First-principles data

formula & symmetry & case & method & remark & result \\
\hline
bare Pt(111) & - & ordered monolayer of the thiol C18H38S (R-SH → RS* + ½ H2, R = octadecyl), 4.28 molecules per nm², 2 per cell & rev-vdW-DF2 & this kind of calculation missed its lab check; such tilts were far too large & mean tilt of the tails from the surface normal 41.5 degrees \\
interstitial O$_{2}$ in a-InGaZnO$_{4}$ (cooling rate 3 K/ps) & - & charge -1, as a superoxide ion, with O bonded to Zn at 2.13 Å, In at 2.52 Å, and O bonded to In at 2.25 Å, In at 2.49 Å & DFT (r2SCAN) & a learned potential made the glass & O-O bond length 1.317 Å; highest harmonic wavenumber of the defect's atoms, with the host held 1190 cm-1; mean Bader charge of that O -0.41 e \\
La2Sn5 & Cmmm & r2SCAN structure, axes a < c < b & HSE06 + Boltzmann transport with a constant mean free path & the same calculation in r2SCAN missed its lab check; a component's sign depends on the scattering that is assumed; so anisotropic that a polycrystal's value can lie far from the mean & ordinary weak-field Hall coefficient at 295 K (negative if electron-like) (field along a) 5.18 ×10⁻¹⁰ m³/C; ordinary weak-field Hall coefficient at 295 K (negative if electron-like) (field along b) -2.94 ×10⁻¹⁰ m³/C; ordinary weak-field Hall coefficient at 295 K (negative if electron-like) (field along c) 11.0 ×10⁻¹⁰ m³/C; ordinary weak-field Hall coefficient at 295 K (negative if electron-like) (averaged over directions) 4.43 ×10⁻¹⁰ m³/C \\
the reaction AlH2(acac)* → AlH(acac)* + H* on Al/Sc-terminated Al3Sc(111) & - & acac: acetylacetonate & harmonic transition-state theory on optB88-vdW//rev-vdW-DF2 & the same calculation in rev-vdW-DF2 missed its lab check on barriers & log10 of the forward rate constant in s⁻¹ (200 °C) 10.1; log10 of the forward rate constant in s⁻¹ (300 °C) 10.6; log10 of the forward rate constant in s⁻¹ (400 °C) 11.0; log10 of the backward rate constant in s⁻¹ (300 °C, per site at unit coverages) 7.5; log10 of the reaction probability per collision from the gas (300 °C) 0.0 \\
gas-phase reaction SiH3(NMe2) + NH3 → SiH2(NH2)(NMe2) + H2 & - & - & ωB97M-V//PBE0-D3(BJ) in PySCF & - & reaction enthalpy at 298 K -55.0 kJ/mol \\
Ge & - & point defect $\mathrm{F_{i}}$, q = -1, defect density 1×10²⁰ cm⁻³, RTA at 300 K, without phonon-carrier scattering & r2SCAN + T-matrix and Boltzmann transport & this method missed its lab check on dopants that give free carriers & phonon frequency (below which 50% of the heat is carried) 1.3 THz; phonon mean free path (below which 50% of the heat is carried) 550 nm \\
dried amorphous SiO2, with strained, exposed Si and 1.4 free OH per nm² & - & Cl atom (in BCl2; bonded to B; one of 2 alike) of reacted BCl3 (split into BCl2 (on O) and Cl (on Si)), coverage 0.69 per nm² & PBEsol ΔSCF on r2SCAN+rVV10 geometries & its lab check passed, but had no case like this; one small patch, and a learned potential made the glass; the surface is metastable, as it has a lower form; other products may be lower & core-level Cl 2p3/2 binding energy (from the vacuum level of the adsorbate-free surface, calibrated to one measured line) 206.00 eV \\
the gas-phase dissociative electron attachment e⁻ + CF3CH2OH → CF3CH2⁻ + OH & - & parent molecule: 2,2,2-trifluoroethanol & CCSD(T)//ωB97X-D3(BJ) & not checked against measurements & thermochemical threshold energy at 0 K 2.60 eV \\